DFT results

With r²SCAN+rVV10, we obtain for the reaction O-[C3H9Si]* + InMe3 → O-InMe2* + [C3H9Si]Me (InMe3 = trimethylindium) at a full inhibitor layer of (dimethylamino)trimethylsilane (bound by SiMe3(NMe2) + H* → SiC3H9* + C2H7N; 2.7 per nm²), less one molecule per cell, on amorphous Al2O3 with 7.2 OH per nm² (1.11 nm² cell) (remark: one patch of a glass that a learned potential made; the slab has a lower form) a reacting Si-C distance at the transition state of 2.99 Å, a reacting In-O distance at the transition state of 2.61 Å, a reacting Si-O distance at the transition state of 1.75 Å and a reacting In-C distance at the transition state of 5.11 Å.